| Formula | Case | Theory | Remark | Result |
|---|---|---|---|---|
| a-HfO2 slab with 6.7 surface OH per nm² | reaction [C6H5N]H* + Ru(EtCp)2 → [C6H5N]Ru(EtCp)* + EtCpH (Ru(EtCp)2 = bis(ethylcyclopentadienyl)ruthenium) at a full inhibitor layer of aniline (bound by aniline + OH* → C6H6N* + H2O; 4.2 per nm²), less one molecule per cell,, supercell area 1.19 nm², p_gas = 10 Pa | transition-state theory on HSE06-D3(BJ)//r2SCAN+rVV10 | not checked against measurements; one patch of a glass that a learned potential made; with estimated vibrations | log10 of the net rate per site in s⁻¹, ignoring competing reactions (150 °C) -28.6; log10 of the net rate per site in s⁻¹, ignoring competing reactions (250 °C) -23.5; log10 of the net rate per site in s⁻¹, ignoring competing reactions (350 °C) -20.0 |
| amorphous Al2O3 with 7.2 OH per nm² | reaction [C2H3O2]* + Ru(EtCp)2 → EtCp* + [C2H3O2]Ru(EtCp)* (Ru(EtCp)2 = bis(ethylcyclopentadienyl)ruthenium) at a full inhibitor layer of acetic acid (bound by AcOH + OH* → C2H3O2* + H2O; 5.4 per nm²), less one molecule per cell,, 1.11 nm² cell, gas at 10 Pa | transition-state theory on optB88-vdW//r2SCAN+rVV10 | not checked against measurements; from a constrained structure, not a true saddle; one patch of a glass that a learned potential made; the final products' energy is unknown; the reference layer relaxed to a lower form; the slab has a lower form; with estimated vibrations | log10 of the net rate per site in s⁻¹, ignoring competing reactions (150 °C) -39.8; log10 of the net rate per site in s⁻¹, ignoring competing reactions (250 °C) -32.6; log10 of the net rate per site in s⁻¹, ignoring competing reactions (350 °C) -27.8 |
| methylated a-SiO2 slab modeling SiOCH, bearing 2.8 Si-CH3 groups and 1.4 OH groups per nm² | reaction [C4H9O3P]H* + Hf(NMe2)4 → [C4H9O3P]Hf(NMe2)3* + HNMe2 (Hf(NMe2)4 = tetrakis(dimethylamido)hafnium) at a full inhibitor layer of butylphosphonic acid (bound by BuPO3H2 + OH* → PC4H10O3* + H2O; 0.7 per nm²), supercell area 1.45 nm², p_gas = 10 Pa | transition-state theory on ωB97M-V//r2SCAN+rVV10 | not checked against measurements; from a constrained structure, not a true saddle; one patch of a glass that a learned potential made; the slab may have a lower form; with estimated vibrations | log10 of the net rate per site in s⁻¹, ignoring competing reactions (150 °C) 4.1; log10 of the net rate per site in s⁻¹, ignoring competing reactions (250 °C) 3.6; log10 of the net rate per site in s⁻¹, ignoring competing reactions (350 °C) 2.3 |
| clean W(110) | reaction Si(nPr)(OMe)3 → C6H15O3Si* + H* (by C-H scission; Si(nPr)(OMe)3 = trimethoxy(propyl)silane), supercell area 1.13 nm², p_gas = 10 Pa | transition-state theory on r2SCAN+rVV10 | this method missed its lab check on sticking probabilities; other bonds change too; the adsorbed molecule has a nearly broken bond; with estimated vibrations | log10 of the net rate per site in s⁻¹, ignoring competing reactions (150 °C) 4.3; log10 of the net rate per site in s⁻¹, ignoring competing reactions (250 °C) 4.3; log10 of the net rate per site in s⁻¹, ignoring competing reactions (350 °C) 4.2; log10 of the net rate per site in s⁻¹, ignoring competing reactions (450 °C) 4.2 |
| clean TiN(100) | reaction [C4H3S]* + Ru(tmm)(CO)3 → [C4H3S]Ru(tmm)(CO)2* + CO (Ru(tmm)(CO)3 = tricarbonyl(trimethylenemethane)ruthenium) at a full inhibitor layer of thiophene (bound by thiophene → C4H3S* + ½ H2; 3.9 per nm²), less one molecule per cell,, supercell area 1.78 nm², p_gas = 10 Pa | transition-state theory on r2SCAN+rVV10 | not checked against measurements; an unconfirmed saddle; other bonds change too; with estimated vibrations | log10 of the net rate per site in s⁻¹, ignoring competing reactions (150 °C) -12.8; log10 of the net rate per site in s⁻¹, ignoring competing reactions (250 °C) -9.4; log10 of the net rate per site in s⁻¹, ignoring competing reactions (350 °C) -7.9 |
| amorphous MoO3 with 4.1 OH per nm² (a model of molybdenum's native oxide) | reaction [C6H6N]* + MoO2Cl2 → Cl* + [C6H6N]MoO2Cl at a full inhibitor layer of aniline (bound by aniline + OH* → C6H6N* + H2O; 2.7 per nm²), 1.46 nm² cell, gas at 10 Pa | transition-state theory on HSE06-D3(BJ)//r2SCAN+rVV10 | not checked against measurements; an unconfirmed saddle; its electronic state is in doubt; one patch of a glass that a learned potential made; with estimated vibrations | log10 of the net rate per site in s⁻¹, ignoring competing reactions (250 °C) -5.3; log10 of the net rate per site in s⁻¹, ignoring competing reactions (400 °C) -4.3; log10 of the net rate per site in s⁻¹, ignoring competing reactions (550 °C) -3.7 |
| clean Ru(0001) | reaction RuCpEt(CO)2 → C9H9O2Ru* + H* (by C-H scission; RuCpEt(CO)2 = dicarbonyl(cyclopentadienyl)(ethyl)ruthenium) at a full inhibitor layer of butanethiol (bound by BuSH → C4H9S* + ½ H2; 5.7 per nm²), supercell area 1.57 nm², p_gas = 10 Pa | transition-state theory on r2SCAN+rVV10 | not checked against measurements; from a constrained structure, not a true saddle; the final products' energy is unknown; the inhibitors move aside, over an unknown barrier; with estimated vibrations | log10 of the net rate per site in s⁻¹, ignoring competing reactions (150 °C) -57.7; log10 of the net rate per site in s⁻¹, ignoring competing reactions (250 °C) -47.3; log10 of the net rate per site in s⁻¹, ignoring competing reactions (350 °C) -40.2 |
| amorphous InGaZnO4 with 6.9 OH per nm² | reaction MoO2Cl2 → MoO2Cl* + Cl* at a full inhibitor layer of aniline (bound by aniline + OH* → C6H6N* + H2O; 4.3 per nm²), less one molecule per cell,, 1.16 nm² cell, gas at 10 Pa | transition-state theory on HSE06-D3(BJ)//r2SCAN+rVV10 | not checked against measurements; one patch of a glass that a learned potential made; the product can fall back, so it assumes a further step that takes 1 s; the slab has a lower form; with estimated vibrations | log10 of the net rate per site in s⁻¹, ignoring competing reactions (250 °C) -6.0; log10 of the net rate per site in s⁻¹, ignoring competing reactions (400 °C) -7.6; log10 of the net rate per site in s⁻¹, ignoring competing reactions (550 °C) -8.5 |
| clean Cu(111) | reaction [C5H4N]* + Ru(tmm)(CO)3 → [C5H4N]Ru(tmm)(CO)2* + CO (Ru(tmm)(CO)3 = tricarbonyl(trimethylenemethane)ruthenium) at a full inhibitor layer of pyridine (bound by pyridine → C5H4N* + ½ H2; 4.7 per nm²), less one molecule per cell,, supercell area 1.48 nm², p_gas = 10 Pa | transition-state theory on optB88-vdW//r2SCAN+rVV10 | not checked against measurements; from a constrained structure, not a true saddle; the final products' energy is unknown; with estimated vibrations | log10 of the net rate per site in s⁻¹, ignoring competing reactions (150 °C) -29.6; log10 of the net rate per site in s⁻¹, ignoring competing reactions (250 °C) -24.1; log10 of the net rate per site in s⁻¹, ignoring competing reactions (350 °C) -20.3 |
| hydroxylated monoclinic ZrO2(-111), with 4.5 bridging OH per nm² | reaction O-H* + Ru(tmm)(CO)3 → O-Ru(CO)3(tmm·H)* (Ru(tmm)(CO)3 = tricarbonyl(trimethylenemethane)ruthenium) at a full inhibitor layer of butylphosphonic acid (bound by BuPO3H2 + OH* → PC4H10O3* + H2O; 4.5 per nm²), 1.33 nm² cell, gas at 10 Pa | transition-state theory on optB88-vdW//r2SCAN+rVV10 | not checked against measurements; a structure isn't fully relaxed; from a constrained structure, not a true saddle; other bonds change too; the final products' energy is unknown; the reference layer relaxed to a lower form; with estimated vibrations | log10 of the net rate per site in s⁻¹, ignoring competing reactions (150 °C) -79.3; log10 of the net rate per site in s⁻¹, ignoring competing reactions (250 °C) -64.2; log10 of the net rate per site in s⁻¹, ignoring competing reactions (350 °C) -53.9 |
| bare Mo(110) | reaction MoOF4 → MoF4* + O* at a full inhibitor layer of aniline (bound by aniline → C6H6N* + ½ H2; 2.6 per nm²), 1.54 nm² cell, gas at 10 Pa | transition-state theory on optB88-vdW//r2SCAN+rVV10 | not checked against measurements; an unconfirmed saddle; each molecule is taken to wait as the bound ion; its electronic state is in doubt; the adsorbed precursor is ionized, so this holds only at about one per cell; the product can fall back, so it assumes a further step that takes 1 s; with estimated vibrations | log10 of the net rate per site in s⁻¹, ignoring competing reactions (250 °C) -5.9; log10 of the net rate per site in s⁻¹, ignoring competing reactions (400 °C) -5.3; log10 of the net rate per site in s⁻¹, ignoring competing reactions (550 °C) -6.6 |
| β-Si3N4(0001) with mixed OH/NH termination (6.0 and 6.0 groups per nm², respectively) | reaction N-H* + HfCl4 → N-HfCl3* + HCl, supercell area 1.50 nm², p_gas = 10 Pa | transition-state theory on optB88-vdW//r2SCAN+rVV10 | r2SCAN+rVV10 missed its lab check on sticking probabilities; a higher saddle may lie on the way; a lower path may exist; includes a surface proton's move; other bonds change too; the slab has a lower form; with estimated vibrations | log10 of the net rate per site in s⁻¹, ignoring competing reactions (150 °C) -17.7; log10 of the net rate per site in s⁻¹, ignoring competing reactions (250 °C) -12.2; log10 of the net rate per site in s⁻¹, ignoring competing reactions (350 °C) -10.0; log10 of the net rate per site in s⁻¹, ignoring competing reactions (450 °C) -8.7 |
| bare C54-TiSi2(001) | reaction MoF6 → MoF5* + F* (with further changes of bonds), 1.57 nm² cell, gas at 10 Pa | transition-state theory on optB88-vdW//r2SCAN+rVV10 | r2SCAN+rVV10 missed its lab check on sticking probabilities; a lower, reacted state exists; an upper limit; includes a rearrangement of the surface; no saddle was found; other bonds change too; the adsorbed molecule has a nearly broken bond; the slab has a lower form | log10 of the net rate per site in s⁻¹, ignoring competing reactions (150 °C) 4.2; log10 of the net rate per site in s⁻¹, ignoring competing reactions (250 °C) 4.2; log10 of the net rate per site in s⁻¹, ignoring competing reactions (350 °C) 4.2; log10 of the net rate per site in s⁻¹, ignoring competing reactions (450 °C) 4.1 |